DFT results

Formula  Symmetry  Case  Method  Remark  Specific surface energy [J m-2]
Pd2LaSb2(100) surface  P4/nmm  6.9 Å film  r2SCAN  doubtful: it includes the strain energy of another functional's geometry  0.82
cadmium chloride(001) surface  Pnnm  7.8 Å film  rSCAN  doubtful: it includes the strain energy of another functional's geometry  0.29
ZrHf2CN2(010) surface  Imm2  4.6 Å film  PBE  -  1.65
copper indium telluride(11-20) surface  P3m1  8.8 Å film  PET-MAD-S 1.6 (machine-learned potential)  -  0.30
B1 magnesium sulfide(001) surface  -  7.8 Å film  RPBE+D3  -  0.68
BiNbLi2O6(11-20) surface  R-3  10.5 Å film  SevenNet-l3i5 (machine-learned potential)  -  0.80
scandium niobate(001) surface  I41/a  5.3 Å film  PBE  -  0.56
Al3In3SbP2As3(10-10) surface  P31m  18.6 Å film  PET-OMat-S (machine-learned potential)  -  0.47